Computed values

DD-r2SCAN run on bromellite (beryllium oxide), B–Li complex (B_Be–Li_Be), lowest formation energy configuration for each q (remark: the pair may not be bound; not checked against measurements) finished: minimum principal component of the elastic dipole tensor, charge state -2, Fermi level at the valence band maximum (positive for expansion) = 4.7 eV, middle principal elastic dipole moment at charge -2, Fermi level at VBM (sign convention: positive expands the crystal) = 16.6 eV, most positive principal value of the elastic dipole tensor for charge state -2, Fermi level pinned at the VBM (positive for an expansive defect) = 28.1 eV
HSE06 run on cubic Sc2O3 (space group Ia-3), interstitial Sn, in the lowest form on its migration path (remark: a rival form or path lies close; not checked against measurements) finished: minimum principal component of the elastic dipole tensor, charge state +4, Fermi level at the valence band maximum (positive for expansion) = 15.3 eV, middle principal elastic dipole moment at charge +4, Fermi level at VBM (sign convention: positive expands the crystal) = 17.0 eV, most positive principal value of the elastic dipole tensor for charge state +4, Fermi level pinned at the VBM (positive for an expansive defect) = 21.3 eV
DD-r2SCAN run on monoclinic gallium oxide, Be–Si complex (Be_Ga–Si_Ga), lowest formation energy configuration for each q (remark: the supercell may bias an open shell's anisotropy; not checked against measurements) finished: minimum principal component of the elastic dipole tensor, charge state +1, Fermi level at the valence band maximum (positive for expansion) = -15.5 eV, middle principal elastic dipole moment at charge +1, Fermi level at VBM (sign convention: positive expands the crystal) = -13.7 eV, most positive principal value of the elastic dipole tensor for charge state +1, Fermi level pinned at the VBM (positive for an expansive defect) = -8.8 eV
DD-r2SCAN run on rhombohedral lanthanum aluminate (space group R3̄c), Sr–H complex (Sr_La–Hᵢ), lowest formation energy configuration for each q (remark: rough, as the host's stress is far from linear; the supercell may bias an open shell's anisotropy; depends on the cell's size; not checked against measurements) finished: minimum principal component of the elastic dipole tensor, charge state +1, Fermi level at the valence band maximum (positive for expansion) = -2.1 eV, middle principal elastic dipole moment at charge +1, Fermi level at VBM (sign convention: positive expands the crystal) = 6.8 eV, most positive principal value of the elastic dipole tensor for charge state +1, Fermi level pinned at the VBM (positive for an expansive defect) = 12.1 eV
DD-r2SCAN run on 4H-silicon carbide, defect pair of Be substituting for Si and vanadium substituting for Si, lowest formation energy configuration for each q (remark: not checked against measurements) finished: minimum principal component of the elastic dipole tensor, charge state -2, Fermi level at the valence band maximum (positive for expansion) = 2.3 eV, middle principal elastic dipole moment at charge -2, Fermi level at VBM (sign convention: positive expands the crystal) = 4.9 eV, most positive principal value of the elastic dipole tensor for charge state -2, Fermi level pinned at the VBM (positive for an expansive defect) = 6.7 eV
r²SCAN run on monoclinic HfO2 (space group P21/c), F on O's site next to Sc on Hf's site, in its lowest form at each charge (remark: the supercell may bias an open shell's anisotropy; not checked against measurements) finished: minimum principal component of the elastic dipole tensor, charge state -1, Fermi level at the valence band maximum (positive for expansion) = -1.1 eV, middle principal elastic dipole moment at charge -1, Fermi level at VBM (sign convention: positive expands the crystal) = 0.3 eV, most positive principal value of the elastic dipole tensor for charge state -1, Fermi level pinned at the VBM (positive for an expansive defect) = 7.0 eV
GGA-PBEsol run on zinc-blende InP (space group F-43m), Fe on In's site next to a vacancy of In, in the lowest form on its migration path (remark: a rival form or path lies close; the same calculation in r2SCAN missed its lab check) finished: minimum principal component of the elastic dipole tensor, charge state -3, Fermi level at the valence band maximum (positive for expansion) = -16.7 eV, middle principal elastic dipole moment at charge -3, Fermi level at VBM (sign convention: positive expands the crystal) = -16.1 eV, most positive principal value of the elastic dipole tensor for charge state -3, Fermi level pinned at the VBM (positive for an expansive defect) = -15.7 eV
HSE06 run on wurtzite ZnO (space group P63mc), N on O's site next to Si on Zn's site, in its lowest form at each charge (remark: not checked against measurements) finished: minimum principal component of the elastic dipole tensor, charge state +1, Fermi level at the valence band maximum (positive for expansion) = -3.4 eV, middle principal elastic dipole moment at charge +1, Fermi level at VBM (sign convention: positive expands the crystal) = -3.0 eV, most positive principal value of the elastic dipole tensor for charge state +1, Fermi level pinned at the VBM (positive for an expansive defect) = -2.9 eV
HSE06 run on quartz-type germanium dioxide, Mg substituting for Ge, lowest formation energy configuration for each q (remark: not checked against measurements) finished: minimum principal component of the elastic dipole tensor, charge state -2, Fermi level at the valence band maximum (positive for expansion) = 0.5 eV, middle principal elastic dipole moment at charge -2, Fermi level at VBM (sign convention: positive expands the crystal) = 1.1 eV, most positive principal value of the elastic dipole tensor for charge state -2, Fermi level pinned at the VBM (positive for an expansive defect) = 4.4 eV
r²SCAN run on wurtzite GaN (space group P63mc), Be on Ga's site next to Si on Ga's site, in its lowest form at each charge (remark: not checked against measurements) finished: P_min (q = 0), lowest principal value of the elastic dipole tensor Pij (P > 0 for expansion) = -15.8 eV, P2 (q = 0), elastic dipole tensor eigenvalue with P1 ≤ P2 ≤ P3 (positive for expansion) = -15.4 eV, largest eigenvalue of the defect force-dipole tensor at charge 0 (positive when the defect expands the lattice) = -13.9 eV
HSE06 run on low quartz (silica), S–F complex (S_O–Fᵢ), lowest formation energy configuration for each q (remark: not checked against measurements) finished: minimum principal component of the elastic dipole tensor, charge state +1, Fermi level at the valence band maximum (positive for expansion) = 0.7 eV, middle principal elastic dipole moment at charge +1, Fermi level at VBM (sign convention: positive expands the crystal) = 3.5 eV, most positive principal value of the elastic dipole tensor for charge state +1, Fermi level pinned at the VBM (positive for an expansive defect) = 9.4 eV
r²SCAN run on α-alumina (space group R3̄c), Ca–Zn complex (Ca_Al–Zn_Al), lowest formation energy configuration for each q (remark: the pair may not be bound; not checked against measurements) finished: minimum principal component of the elastic dipole tensor, charge state -2, Fermi level at the valence band maximum (positive for expansion) = 16.0 eV, middle principal elastic dipole moment at charge -2, Fermi level at VBM (sign convention: positive expands the crystal) = 37.5 eV, most positive principal value of the elastic dipole tensor for charge state -2, Fermi level pinned at the VBM (positive for an expansive defect) = 41.4 eV
DD-r2SCAN run on C (space group Fd-3m), O on C's site next to Sn on C's site, in its lowest form at each charge finished: minimum principal component of the elastic dipole tensor, charge state +1, Fermi level at the valence band maximum (positive for expansion) = 35.0 eV, middle principal elastic dipole moment at charge +1, Fermi level at VBM (sign convention: positive expands the crystal) = 52.1 eV, most positive principal value of the elastic dipole tensor for charge state +1, Fermi level pinned at the VBM (positive for an expansive defect) = 73.5 eV
r²SCAN run on α-germanium, Al–Sb complex (Al_Ge–Sb_Ge), lowest formation energy configuration for each q finished: P_min (q = 0), lowest principal value of the elastic dipole tensor Pij (P > 0 for expansion) = 5.7 eV, P2 (q = 0), elastic dipole tensor eigenvalue with P1 ≤ P2 ≤ P3 (positive for expansion) = 6.3 eV, largest eigenvalue of the defect force-dipole tensor at charge 0 (positive when the defect expands the lattice) = 6.3 eV
HSE06 run on zircon-type hafnium silicate, Ru interstitial defect, in the most stable geometry along its diffusion pathway (remark: the supercell may bias an open shell's anisotropy; not checked against measurements) finished: minimum principal component of the elastic dipole tensor, charge state +1, Fermi level at the valence band maximum (positive for expansion) = 7.2 eV, middle principal elastic dipole moment at charge +1, Fermi level at VBM (sign convention: positive expands the crystal) = 12.9 eV, most positive principal value of the elastic dipole tensor for charge state +1, Fermi level pinned at the VBM (positive for an expansive defect) = 17.8 eV
r²SCAN run on zinc blende ZnSe (space group F4̄3m), In–vacancy complex (In_Zn–Vac_Se), lowest formation energy configuration for each q (remark: not checked against measurements) finished: minimum principal component of the elastic dipole tensor, charge state -1, Fermi level at the valence band maximum (positive for expansion) = -9.5 eV, middle principal elastic dipole moment at charge -1, Fermi level at VBM (sign convention: positive expands the crystal) = -8.5 eV, most positive principal value of the elastic dipole tensor for charge state -1, Fermi level pinned at the VBM (positive for an expansive defect) = -1.4 eV